First-principles data

Compound	Symmetry	Functional	Remark	Result	experimental value
CuMn	P4/nmm, No. 129	r2SCAN+rVV10	-	E_f -0.01 eV per atom	-
LuScO3 (lutetium scandate)	Pnma, No. 62	PBEsol	-	direction-averaged CLTE (PBEsol, full QHA, T = 300 K) 6.7 ppm/°C; PBEsol share of the thermal expansion from γ > 0 modes offset by γ < 0 modes at 300 K 0.0 %	-
Ni3S2 (nickel subsulfide)	Ia-3d, No. 230	r2SCAN	the magnetic order is undecided	magnetic moment per atom 0.00 μB per atom	-
NNiSr	Pnma, No. 62	r2SCAN+rVV10	-	magnetic moment per atom 0.00 μB per atom	-
LiSmO2	Pnma	PBEsol	-	crystal density 6.73 g/cm3	LiSmO2 (δ, P21/c): density = 6.64 g/cm³ (powder, from unit cell)
B2BeLi2O5	C2221, No. 20	r2SCAN	-	volume per atom 7.0 Å³/atom	-
SSe3Th2	P21/m, No. 11	r2SCAN+rVV10	-	E_f -2.14 eV per atom	-
As3Ba2Cr4Si	P4mm, No. 99	PBE	-	maximum atomic magnetic moment μ_max 2.51 μB; Js 0.00 T; abs(P(EF)) 0.0 %; energy of the lowest non-ferromagnetic order relative to the ferromagnetic state -70 meV per magnetic atom	-
Cl6Cr2Rb	Cm, No. 8	r2SCAN+U+rVV10	the magnetic order is undecided	magnetic moment per atom 0.00 μB per atom	-
FO2U	P21/m, No. 11	r2SCAN+rVV10	-	E_f -3.62 eV per atom	-
F23Mn12	Imm2, No. 44	r2SCAN+rVV10	-	magnetic moment per atom 0.03 μB per atom	-
Lu2Te3 (lutetium(III) telluride)	Fddd, No. 70	r2SCAN	-	crystal density 7.31 g/cm3; cohesive energy Ec 4.65 eV per atom	density = 7.8 g/cm³
BiK2NbO6	Ima2, No. 46	r2SCAN	-	volume per atom 13.7 Å³/atom	-
AlGe2LiSr2	Pmmn, No. 59	r2SCAN	-	E_f -0.60 eV per atom	-
LiAgBe4	F-43m	r2SCAN	-	E_f -0.04 eV per atom	-
GaMn6Pt	P4/mmm, No. 123	r2SCAN	-	volume per atom 14.5 Å³/atom	-